Computed values

1. H diffusion along the Σ7 (321)[-111] symmetric tilt grain boundary in fcc Ir: RPBE (remark: the same calculation in r2SCAN missed its lab check) E(substitutional H) − E(most stable H state there) 0.80 eV, energy difference between interstitial H and the most stable state of H there 0.00 eV
2. monoclinic ZrO2, Al–H complex (Al_Zr–H_i), charge +1, spin 1/2, about C1 symmetry, nucleus: O with 3 Zr at 2.05 to 2.17 Å, 2.67 Å from the atom with the most spin: DFT-HSE06 (remark: a lower, rearranged state exists) integrated p spin density inside the atomic PAW sphere 0.054 electrons
3. (10-10)-oriented AlN with one Al–OH bond per surface Al and one N–H bond per surface N, etch step *Al + *NH + HF(g) + HF(g) → *Al-F + *NH-H + HF(g) (HF splitting its H-F bond over Al and NH, with a second HF as the proton's relay), simulation box with 0.93 nm² in-plane area: r2SCAN+rVV10 (remark: not checked against measurements; a higher saddle may lie on the way; other bonds change too; the saddle covers only a later part of the step; the surface is metastable, as it has a lower form) forward barrier from the adsorbed state 0.77 eV, ΔE‡ measured from the separated reactants -0.85 eV, overall E_a (max. rise from any state to a later one, incl. desorption) 1.44 eV
4. wurtzite GaN (space group P63mc), Ca–S complex (Ca_Ga–S_N), μ_tot(q = +1) = 1 μB, μ_tot(q = 0) = 0 μB: DFT-HSE06 generalized coordinate change ΔQ, charge states +1/0 1.89 amu^½ Å, largest atom displacement on changing charge state, +1/0 0.12 angstrom
5. added hydrogen atom in amorphous W2C, one supercell, highest-energy transition state of the easiest percolating path, with W atoms at 1.75, 1.84 and 2.12 Å: DFT-r2SCAN (remark: a learned potential made the glass) QTAIM charge on H -0.41 e, partial atomic volume Ω_H (rough estimate) 1.6 Å3, largest single-atom displacement in the host matrix (species: C) 0.42 angstrom
6. α-cristobalite SiO2(101) with 4.9 single Si-OH groups per nm², reaction O-H* + Co(EtCp)2 → O-Co(EtCp)* + EtCpH (first ligand exchange), slab model with a 1.63 nm² lateral cell: HSE06-D3(BJ)//r2SCAN+rVV10 (remark: r2SCAN+rVV10 missed its lab check on barriers; a spin crossing wasn't calculated; its electronic state is in doubt) E_a (relative to the adsorbed state) 1.28 eV, apparent barrier referenced to separated reactants 0.32 eV, reverse activation energy from the adsorbed products 0.51 eV, effective energy barrier including the desorption step (largest climb from any state to any later state) 1.28 eV
7. surface-bound HCOO on the (100) facet of rhodium, slab area 1.16 × 10⁻¹⁴ cm² per cell: optB88-vdW//rev-vdW-DF2 mean formation energy per adsorbate at 8.6 per nm², referenced to H2O(g), CH4(g) and H2(g) 1.38 eV, mean formation energy per adsorbate at 10.3 per nm², referenced to H2O(g), CH4(g) and H2(g) 1.80 eV
8. c-BN, Mg–vacancy complex (Mg_B–V_N), +1 charge state, S = 1/2, near-C3v symmetry: PBEsol on HSE06 geometries total spin population on the B atoms 0.57 electrons, total spin population on the Mg atoms 0.14 electrons, total spin population on the N atoms 0.29 electrons
9. the reaction SiH2I2* → SiHI2* + H* on Ru/Si-terminated CsCl-type RuSi(110) precovered with 3.1 PF3 per nm², 0.97 nm² cell: harmonic transition-state theory on r2SCAN+rVV10//rev-vdW-DF2 (remark: the same calculation in rev-vdW-DF2 missed its lab check on clean surfaces' barriers) log10 k_b (s⁻¹ per site, unit coverages) at 300 °C 4.2, log10 of the probability of reaction per impinging gas molecule at 300 °C, provided the layer does not block it 0.0
10. a free-standing (100) film of 6 cation layers cut from polar orthorhombic (Pca21) Hf0.5Zr0.5O2, polar axis c, Hf and Zr in alternate planes, 1×2 cell, bare, doped with 1 Y for Hf and 1 interstitial H per 51 Å² cell, dopants in the middle layers: r2SCAN+rVV10 (remark: not checked against measurements; the doped film is only metastable) mean bond-vector displacement upon doping in cation plane 1, counted from the undoped film's higher-vacuum-level face 0.16 angstrom, mean bond-vector displacement upon doping in cation plane 2, counted from the undoped film's higher-vacuum-level face 0.23 angstrom, mean bond-vector displacement upon doping in cation plane 3, counted from the undoped film's higher-vacuum-level face 0.16 angstrom, mean bond-vector displacement upon doping in cation plane 4, counted from the undoped film's higher-vacuum-level face 0.06 angstrom, mean bond-vector displacement upon doping in cation plane 5, counted from the undoped film's higher-vacuum-level face 0.02 angstrom, mean bond-vector displacement upon doping in cation plane 6, counted from the undoped film's higher-vacuum-level face 0.01 angstrom
11. clean TiN(100) surface, one impact of a neutral 50 eV Ar atom, incident at 55° from the normal, on a line that passes 1.89 Å from N at the top and 1.72 Å from Ti 0.2 Å below the top, slab at 0 K, depths below the host's highest atom, negative above it: r2SCAN molecular dynamics (remark: one trajectory, not a mean) potential energy change ΔV at 26.1 fs along the trajectory 3.13 eV, potential energy change ΔV at 30.5 fs along the trajectory 5.30 eV, potential energy change ΔV at 43 fs along the trajectory 15.45 eV, potential energy change ΔV at 60.7 fs along the trajectory 17.58 eV, potential energy change ΔV at 86.8 fs along the trajectory 15.55 eV, potential energy change ΔV at 106.1 fs along the trajectory 12.27 eV
12. ordered Hf0.5Zr0.5O2 (space group Pc), Al–Y complex (Al_Zr–Y_Hf), polar o-phase, (001) planes stacked Hf/Zr/Hf/Zr, q = 0: DFT-r2SCAN (remark: such values missed their lab check) initial-state O 1s core-level shift ΔE_B with respect to the perfect crystal for the atom at 1.3 Å from the defect centre -0.50 eV, initial-state O 1s core-level shift ΔE_B with respect to the perfect crystal for the atom at 1.4 Å from the defect centre 2.48 eV, initial-state O 1s core-level shift ΔE_B with respect to the perfect crystal for the atom at 2.0 Å from the defect centre 2.53 eV, initial-state ΔBE(O 1s) w.r.t. perfect crystal (one atom at r = 2.7 Å from defect center, 3rd highest value of 3 site types at this r) -0.30 eV, initial-state ΔE_B(O 1s) w.r.t. perfect crystal (one atom at r = 2.7 Å from defect center, 2nd highest value of 3 site types at this r) -0.20 eV, initial-state O 1s core-level binding-energy shift relative to the perfect crystal (single atom 2.7 Å from the defect center, highest value among 3 inequivalent sites at that distance) -0.03 eV